a free-standing (001) film of 6 cation layers cut from monoclinic (P21/c) ZrO2, 2×1 cell, bare, doped with 2 Ga for Zr and 1 O vacancy per 54 Å² cell, dopants in the second cation layer / PBEsol on r²SCAN+rVV10 geometries (remark: the same calculation in r2SCAN+rVV10 missed its lab check; the doped film is only metastable; the doped film is only metastable with the dopants in the middle) / Ga segregation energy relative to the film center, negative when favorable: -0.262 eV per Ga